Computed values

A Ga atom (bonded to 4 O; 3.25 Å from the defect) at interstitial H (charge -1; as a hydroxyl; nearest metals Ga at 2.6 Å, Zn at 2.6 Å, Zn at 2.7 Å, In at 3.0 Å and Ga at 3.2 Å) in amorphous form of InGaZnO4 was studied in LAK on r2SCAN geometries (remark: such values missed their lab check; a learned potential made the glass; it may ionize in a larger cell; metals trap two of the electrons, and in HSE06 such forms are almost never as stable as charge +1; includes a lasting rearrangement of the glass), where its ⁷¹Ga quadrupole coupling C_Q (eQV_zz/h) equals -26.5 MHz.
Within r2SCAN+rVV10, SiMe3(NMe2) adsorbed on bare TiN(100) (coverage 0.86 × 10¹⁴ cm⁻², molecular state) is found to have a shortest bond from adsorbate N to surface Ti of 2.53 Å, a maximum change in Si–N bond length upon adsorption of 0.057 Å and a maximum change in C–N bond length upon adsorption of 0.026 Å.
Within transition-state theory on rev-vdW-DF2//r2SCAN+rVV10, the reaction [C6H6N]* + HfI4 → I* + [C6H6N]HfI3 at a full inhibitor layer of aniline (bound by aniline + OH* → C6H6N* + H2O; 4.2 per nm²) on amorphous HfO2 with 6.7 OH per nm² (1.19 nm² cell, gas at 10 Pa) (remark: not checked against measurements; one patch of a glass that a learned potential made; with estimated vibrations) is found to have an activation energy from the local Arrhenius slope for gaseous product desorption at 250 °C of 0.69 eV and a common logarithm of k_des in s⁻¹ for the volatile product at 250 °C of 13.0.
Within transition-state theory on ωB97M-V//r2SCAN+rVV10, the reaction [C2H3O2]* + Hf(NEtMe)4 → NEtMe* + [C2H3O2]Hf(NEtMe)3 (Hf(NEtMe)4 = tetrakis(ethylmethylamido)hafnium) at a full inhibitor layer of acetic acid (bound by AcOH + NH2* → C2H3O2* + NH3; 4.3 per nm²), less one molecule per cell, on a-Si3N4 with 4.3 NH2/nm² and 4.3 NH/nm² (10 Pa gas pressure, 1.16 nm² cell) (remark: not checked against measurements; crowded by its periodic images; from a constrained structure, not a true saddle; its edge-sharing tetrahedra may be unusually reactive; one patch of a glass that a learned potential made; the slab has a lower form; with estimated vibrations) is found to have a log10 of the net rate per site in s⁻¹ at 150 °C, for this reaction in the absence of competing ones of -14.2, a log10 of the net rate per site in s⁻¹ at 250 °C, for this reaction in the absence of competing ones of -12.5 and a log10 of the net rate per site in s⁻¹ at 350 °C, for this reaction in the absence of competing ones of -11.4.
Within ωB97M-V//ωB97X-D3(BJ), gaseous Zn(CF3)2 (name: bis(trifluoromethyl)zinc) is found to have a fluorine 2p content of the orbital vacated by vertical electron removal of 43 %, a carbon 2p content of the orbital vacated by vertical electron removal of 29 %, a carbon 2s content of the orbital vacated by vertical electron removal of 20 %, a share of the vertical-ionization hole orbital not accounted for by the isolated atoms' occupied shells of 8 % and an rms radius of the orbital vacated by ionization without geometry relaxation of 2.3 Å.
Within GGA-PBEsol, wurtzite Al0.75Sc0.25N with Zn on 8.33% of the cation sites and O on 8.33% of the anion sites (stress-free, one quasi-random Al32Sc12Zn4N44O4 cell, single domain) (remark: not checked against measurements) is found to have a piezoelectric tensor component e33 of 2.44 C m⁻², a piezoelectric tensor component e31 of -0.73 C m⁻², a piezoelectric tensor component e15 of -0.29 C m⁻² and an effective piezoelectric stress coefficient e31,f of a clamped film of -2.17 C m⁻².
An O atom (bonded to 2 In, 1 Ga and 1 Zn at 1.90 to 2.30 Å) in amorphous 4:2:3 indium-gallium-zinc oxide (quenched sample no. 5, free of defects) was studied in LAK on r2SCAN geometries (remark: such values missed their lab check; a learned potential made the glass), where its ¹⁷O NMR quadrupolar coupling parameter C_Q equals -2.22 MHz.
Within r²SCAN, V_Zn–2H near the a-HfO2/a-InGaZn4O7 interface (in the amorphous InGaZn4O7, 2.2 Å away from interface 1) (remark: one site in one model; includes a wider rearrangement of the stack; not checked against measurements) is found to have an E_bind(2 H) referenced to free atoms, positive for binding, at E_F = midgap of a-InGaZn4O7 of 8.29 eV and a binding energy of 2 H relative to free atoms (positive = bound), with the Fermi level at the conduction band minimum of amorphous InGaZn4O7 of 6.97 eV.
The cell's unreacted O-H bonds (4, held in place) around the step O-H* + HfCp(NMe2)3 → O-Hf(C5H5)(NMe2)2* + HNMe2 on (101) surface of α-cristobalite SiO2 with 4.9 Q³ silanols/nm² (computational cell 1.6 nm² in area) was studied in PBEsol Born charges (remark: not checked against measurements; rough, from few k-points), where its total IR intensity of their stretching modes before the reaction step (electric field normal to the surface) equals 24 km/mol.
*SiH4 → *SiH3 + *H on Mo(110) predosed with fluorine to 10.7 atoms nm⁻² (slab area 1.12 × 10⁻¹⁴ cm² per cell) was studied in harmonic transition-state theory on r2SCAN+rVV10//rev-vdW-DF2 (remark: the same calculation in rev-vdW-DF2 missed its lab check on clean surfaces' barriers; the layer has a lower arrangement that the search missed; the layer rearranges into a higher form than its reference, and a lower one may exist), where its base-10 logarithm of the reaction probability per incident gas molecule at 300 °C, if not blocked by the layer equals 0.0.
Within r2SCAN with semicore states, an O atom (bonded to 2 Ga and 1 Zn at 1.87 to 1.88 Å) in amorphous Ga-Zn mixed oxide with a molar Ga-to-Zn ratio of 5:1 (quenched sample no. 2, free of defects) (remark: such values missed their lab check; a learned potential made the glass) is found to have a ¹⁷O NMR quadrupolar coupling parameter C_Q of 5.43 MHz.
Substitutional Pb on the Zr site (Pb(Zr)) in orthorhombic ordered Hf0.5Zr0.5O2 (space group Cmmm) (chemical potentials referenced to the elemental phases) was studied in rev-vdW-DF2 with HSE06 band edges (remark: not checked against measurements), where its formation energy for E_F in the middle of the band gap equals 8.22 eV and its thermodynamically stable charge state at E_F = E_VBM + E_g/2 equals 0.00 e.
The reaction MoCl5 → MoCl4* + Cl* at a full inhibitor layer of aniline (bound by aniline + OH* → C6H6N* + H2O; 2.7 per nm²) on OH-terminated a-MoO3 (4.1 OH/nm²) as a model for molybdenum native oxide (1.46 nm² of surface per supercell) was studied in HSE06-D3(BJ)//r2SCAN+rVV10 (remark: not checked against measurements; a structure isn't fully relaxed; from a constrained structure, not a true saddle; one patch of a glass that a learned potential made), where its E_TS relative to the separated reactants equals -1.03 eV, its E_TS − E_IS, with the adsorbed state as initial state (IS) equals 0.22 eV and its change in transition-state energy on inhibition, inhibited minus uninhibited, most favourable site on each surface equals -0.61 eV.
the gas-phase dissociation Hf(SiH3)(OMe)3 → Hf(OMe)3 + SiH3 was studied in r2SCAN-D4//ωB97X-D3(BJ) (remark: not checked against measurements), where its bond dissociation energy (BDE) at 0 K equals 2.72 eV.
Within r²SCAN, P substituting for C at the (110) antiphase boundary in cubic silicon carbide (space group F-43m) (after in-plane rigid-body translation from the ideal configuration, in the +1 charge state) is found to have a nearest-neighbour distance of P at the site closest to the fault plane of 1.79 Å and a shortest bond length of P in the bulk-like region away from the fault of 2.143 Å.
Within r2SCAN-D4/SMD//B3LYP-D4, H3O⁺-assisted hydrolysis of Si(OH)3–NHSi(CH3)3 (a cluster mimicking SiCN) at the Si–N bond in water (3 additional explicit H₂O, etchant at 1 mol L⁻¹, associative reaction path) (remark: this method missed its lab check; ωB97M-V's Si-N barriers are far below those from measured etch rates) is found to have an effective activation Gibbs energy at 25 °C (maximum rise above the lowest preceding minimum, reactants included) of 32.5 kJ mol⁻¹ and a per-bond log10 TST rate (rate in s⁻¹) for 1 M etchant at T = 25 °C of 7.1.
Within HSE06-D3(BJ)//r2SCAN+rVV10, a neutral N atom on C's site in H-covered diamond(001)-2×1 (slab model with a 1.01 nm² lateral cell) (remark: r2SCAN+rVV10 missed its lab check; a carrier lies partly on the slab's underside; includes a rearrangement of the surface) is found to have a ΔE_seg (L9 → L2), <0 favourable of -0.48 eV, a ΔE(9→3) between dimer rows, negative when favorable of -0.10 eV, an energy change on moving the atom from the ninth to the third layer, beneath a dimer row of -0.81 eV and a segregation energy from the ninth to the fourth atomic layer (between the dimer rows), negative if favourable of -0.22 eV.
the gas-phase reaction SiI(CH3)3 → C2H6 + SiICH3 was studied in ωB97M(2)//PBE0-D3(BJ) (remark: not checked against measurements), where its 298 K enthalpy of reaction equals 240.9 kJ mol⁻¹.
Within r2SCAN-D4//PBE0-D3(BJ), the gas-phase reaction CoCp(CO)(CNMe) → CoCp(CO) + CNMe (CNMe: methyl isocyanide) (remark: this method missed its lab check) is found to have a bond dissociation enthalpy at 298 K of 183.1 kJ mol⁻¹.
A Zn atom (bonded to 4 O; 3.34 Å from the defect) at an O vacancy holding one H (charge -1; as H on metal; the missing O was bonded to 2 Ga and 1 Zn; nearest metals Zn at 1.6 Å, Ga at 1.8 Å, Zn at 3.0 Å, Ga at 3.2 Å and Zn at 3.3 Å) in amorphous Ga-Zn mixed oxide with a molar Ga-to-Zn ratio of 1:2 was studied in r²SCAN (remark: not checked against measurements; a learned potential made the glass; metals trap two of the electrons, and in HSE06 such forms are almost never as stable as charge +1; without the cell's charged background, about 0.2 eV higher per unit of positive charge; with the core hole its sign may differ), where its initial-state contribution to the Zn 1s binding energy shift from the average over Zn atoms in the defect-free film equals 0.19 eV and its initial-state Zn 1s core-level shift (CLS) from the same atom's binding energy in the pristine structure equals -0.10 eV.
Substitutional Ge on the As site (Ge(As)) in zinc blende gallium arsenide (space group F-43m) (N_defect = 1e20 cm^-3, charge state -1, free-carrier scattering omitted) was studied in HSE06 (partly with r2SCAN force constants) + T-matrix and Boltzmann transport (remark: the same calculation in r2SCAN missed its lab check on dopants that give free carriers; the defect's scattering is probably a little low; the change in the bonds probably reaches beyond the atoms calculated), where its average rate of phonon scattering by defects at 0.5 THz equals 0.0013 ns⁻¹, its average rate of phonon scattering by defects at 1 THz equals 0.027 ns⁻¹, its average rate of phonon scattering by defects at 1.5 THz equals 0.28 ns⁻¹, its average rate of phonon scattering by defects at 2 THz equals 4.6 ns⁻¹, its average rate of phonon scattering by defects at 3 THz equals 6.6 ns⁻¹ and its average rate of phonon scattering by defects at 4 THz equals 0.25 ns⁻¹.
The band of the Si-H stretch of SiH bonded to three Si (one mode per cell) at the reacting site after the step Si2H5* → SiH* + SiH4(g) (at two bonded surface atoms (Si-Si2H5 and Si-H)) on otherwise H-covered Si(110) (1.3 nm² cell) was studied in rev-vdW-DF2 (remark: the product may have lower forms), where its average length of the bonds undergoing the stretching vibration equals 1.500 Å.
aqueous hydrolysis of the silicon–nitrogen bond by H2O in silicon nitride modeled as the Si(NH2)2F-NHSiH3 cluster (no further explicit waters, etchant at 1 mol/L, associative path) was studied in DLPNO-CCSD(T)/CBS//B3LYP-D4 plus ωB97M-V/SMD solvation (remark: this method missed its lab check; probably overstates the barrier, as another protonated group would leave first; ωB97M-V's Si-N barriers are far below those from measured etch rates), where its effective activation Gibbs energy at 25 °C (maximum rise above the lowest preceding minimum, reactants included) equals 118.7 kJ mol⁻¹ and its log10 of the Eyring rate constant per bond (s⁻¹) in pure water at 25 °C equals -8.0.
SiClF2* → SiF2* + Cl* on the Ni/Si-terminated NiSi(010) surface (lattice parameters b < a < c) was studied in harmonic transition-state theory on rev-vdW-DF2 (remark: this method missed its lab check on barriers), where its base-10 logarithm of the forward reaction rate constant in s⁻¹ at 200 °C equals 11.7, its base-10 logarithm of the forward reaction rate constant in s⁻¹ at 300 °C equals 11.9, its base-10 logarithm of the forward reaction rate constant in s⁻¹ at 400 °C equals 12.0 and its 300 °C reverse rate constant per site at unit coverages, log10(k/s⁻¹) equals 8.1.